Simulation summary

According to rev-vdW-DF2, Al(C2H5)3 adsorbed on Al-terminated Al3Ta(110) precovered with 5.0 I per nm² (1.4 nm² cell) (remark: a rough estimate, and no saddle) has an E_pen through the adlayer (relative to the gas phase) of 0.16 eV.